When La substituting for V in AlB2-type VB2 (space group P6/mmm) (1 in 8) is calculated with DFT-LDA, the average DOS within approximately ±0.4 eV of the Fermi level is 0.483 states/eV per atom.
We ran HSE on VMo₂ (001) (space group C2/m) (8.7 Å slab) and found that its calculated electronic band gap is 0.00 eV.
We ran mBEEF on Cl substituting for O (site 1 of 3) in TbAl3B4O12 (space group R32) (1 in 24) and found that its calculated widest band gap in the vicinity of the Fermi level is 2.817 eV and its calculated energy gap between occupied and unoccupied states is 0.000 eV.
We ran BEEF-vdW on Sc at the Zr position in Cs₂Cu₂ZrTe₄ (space group C222) (1 in every 4 substituted) (remark: doubtful: it includes the strain energy of another functional's geometry) and found that its energy of substitution is 0.19 eV.
We ran r²SCAN+D3(BJ) on a two-dimensional (2D) nanosheet of Mo₂S₂SeTe (space group Pm) (number of layers: 1) and found that its energy of cleavage is 0.44 J m-2.
We ran r²SCAN on P substituting for N (site 1 of 6) in Hf3Zr2TaN6 (space group P3m1) (16.7% P) and found that its length of lattice vector a is 3.175 Å, its lattice parameter c is 17.17 Å, its average bond length at the dopant site (6 nearest neighbors) is 2.569 Å and its per-atom volume change ΔV/V_0 is 8.057 %.
When Mg₃La₃Pt₂Pd (space group P-62m) is calculated with HSE (remark: doubtful: it includes the strain energy of another functional's geometry), the E_f is -0.92 eV per atom.
When Li₂O (001) (space group Pnma) (8.7 Å slab) is calculated with EV93, the E_vac − E_CBM is 1.16 eV.